DFT results

Within RPBE, Ta at the Σ3 (111)[1-10] symmetric tilt grain boundary (coherent twin) in fcc Rh (1.33 solute atoms per nm²) (remark: the same calculation in r2SCAN missed its lab check) is found to have a segregation energy from its most stable site in bulk Rh (negative if bound) (most stable site) of -0.07 eV.